dysprosium oxide (110) [Ia-3]/copper niobium sulfide (110) [P-43m] | r²SCAN+rVV10 | W_sep: 1.30 J/m² | closest atomic contact across the interface: 1.84 angstrom | interfacial dipole energy: -2.76 eV
nickel(110) [Fm-3m]/aluminum nitride (11-20) [P6_3mc], fit 3 | r²SCAN+rVV10 (remark: this method failed a lab check: work of separation) | W_sep: 2.42 J/m²
barium fluoride (110) [Fm-3m]/potassium azide (001) [I4/mcm] | r²SCAN+rVV10 | W_sep: 0.235 J/m² | closest atomic contact across the interface: 2.74 angstrom | interfacial dipole energy: 0.0245 eV
magnesium fluoride (100) [P4_2/mnm]/RbSmO2(10-14) [R-3m] | r²SCAN+rVV10 | W_sep: 0.483 J/m² | closest atomic contact across the interface: 1.94 angstrom | interfacial dipole energy: 1.59 eV
Pm-3m Ti3InN(100) on Fm-3m SrS(100) | r²SCAN+rVV10 (remark: this method failed a lab check: work of separation) | W_sep: 1.21 J/m²
P63/mmc TaS2(0001) on Pnma Pd3B(010) | r²SCAN+rVV10 | W_sep: 1.70 J/m² | closest atomic contact across the interface: 2.32 angstrom | work function difference (TaS2 minus Pd3B): 1.63 eV
zinc oxide (0001)B [P6_3mc]/molybdenum diselenide (0001) [P6_3/mmc], fit 2 | r²SCAN+rVV10 | W_sep: 0.646 J/m² | closest atomic contact across the interface: 2.75 angstrom
F-43m ZnS(110) on Fd-3m Si(110) | r²SCAN+rVV10 | W_sep: 2.09 J/m² | closest atomic contact across the interface: 2.25 angstrom | interfacial dipole energy: -0.344 eV
Ta(110) on Ta2O5(110) (B-type pentoxide structure) | r²SCAN+rVV10 (remark: this method failed a lab check: a work of adhesion's change between two substrates) | W_sep: 2.00 J/m² | W_adh (upper limit 2 × metal surface energy): 2.00 J/m² | equilibrium contact angle: 108 °
titanium nitride (100) [Fm-3m]/niobium monoxide (100) [Pm-3m] | r²SCAN+rVV10 | W_sep: 4.14 J/m² | closest atomic contact across the interface: 2.16 angstrom | work function difference (TiN minus NbO): -0.581 eV
platinum diselenide (0001) [P-3m1]/KLaTe2(11-20) [R-3m] | r²SCAN+rVV10 (remark: this method failed a lab check: work of separation) | W_sep: 0.403 J/m²
lanthanum bismuthide (100) [Fm-3m]/potassium oxide (110) [Fm-3m] | r²SCAN+rVV10 (remark: this method failed a lab check: work of separation) | W_sep: 0.941 J/m²
MnGa(001) [P4/mmm]/strontium stannate (010) [Pnma] | r²SCAN+rVV10 (remark: this method failed a lab check: work of separation) | W_sep: 2.28 J/m²
calcium(100) [Fm-3m]/CoPt(001) [P4/mmm] | r²SCAN+rVV10 | W_sep: 3.29 J/m² | closest atomic contact across the interface: 2.92 angstrom | work function difference (Ca minus CoPt): -2.43 eV
gallium fluoride (10-14) [R-3c]/magnesium niobate (010) [Pbcn] | r²SCAN+rVV10 | W_sep: 1.36 J/m² | closest atomic contact across the interface: 1.92 angstrom | interfacial dipole energy: 2.93 eV
barium selenide (100) [Fm-3m]/barium trisulfide (100) [P-42_1m], fit 2 | r²SCAN+rVV10 | W_sep: 0.421 J/m² | closest atomic contact across the interface: 3.02 angstrom | interfacial dipole energy: -0.531 eV
Fm-3m Cu(111) on Fm-3m Li3Sb(111) | r²SCAN+rVV10 (remark: this method failed a lab check: work of separation) | W_sep: 1.17 J/m²
PdCoO2(01-12) [R-3m]/cadmium(10-10) [P6_3/mmc] | r²SCAN+rVV10 | W_sep: 1.42 J/m² | closest atomic contact across the interface: 2.32 angstrom | work function difference (PdCoO2 minus Cd): 1.19 eV
Zr2InN(0001) [P6_3/mmc]/boron nitride (111)B [F-43m], fit 2 | r²SCAN+rVV10 (remark: this method failed a lab check: work of separation) | W_sep: 4.11 J/m²
magnesium oxide (100) [Fm-3m]/Cu2ZnGeTe4(001) [I-4] | r²SCAN+rVV10 | W_sep: 0.608 J/m² | closest atomic contact across the interface: 1.89 angstrom | interfacial dipole energy: -1.64 eV
sodium chloride (100) [Fm-3m]/potassium zinc fluoride (100) [Pm-3m] | r²SCAN+rVV10 | W_sep: 0.918 J/m² | closest atomic contact across the interface: 2.38 angstrom | interfacial dipole energy: -0.276 eV
Pm-3m YMg(110) on F-43m GaN(110) | r²SCAN+rVV10 (remark: this method failed a lab check: work of separation) | W_sep: 2.71 J/m²
LaZn5(0001) [P6/mmm]/germanium(100) [Fd-3m], fit 4 | r²SCAN+rVV10 (remark: this method failed a lab check: work of separation) | W_sep: 2.01 J/m²
magnesium chloride (0001) [P-3m1]/antimony triiodide (0001) [R-3], fit 2 | r²SCAN+rVV10 | W_sep: 0.162 J/m² | closest atomic contact across the interface: 3.68 angstrom | interfacial dipole energy: -0.0123 eV